Simulation summary

| Compound | Symmetry | Case | Theory | Remark | Formation energy [eV/atom] |
|---|---|---|---|---|---|
| Zr2As3PS12 | Pm | - | PBEsol | doubtful: it includes the strain energy of another functional's geometry | -0.60 |
| Ta3W3B2P2 | Amm2 | - | PBE | - | -0.40 |
| HfWN2 | P-6m2 | - | PBE | - | -0.84 |
| ZrHf2CN2 | P-3m1 | - | optB88-vdW | doubtful: it includes the strain energy of another functional's geometry | -1.78 |
| Rb2Sn2O3 | R-3m | - | MACE-MPA-0 (machine-learned potential) | - | -1.55 |
| PtSeTe | P3m1 | freestanding sheet, layer number N = 1 | PBE | doubtful: it includes the strain energy of another functional's geometry | -0.34 |
| In4Te2SeS | Pm | freestanding sheet, layer number N = 1 | MACE-MPA-0+D3(BJ) (machine-learned potential) | - | -0.33 |
| LiB2C4 | Amm2 | - | PET-OMAD-S (machine-learned potential) | - | -0.04 |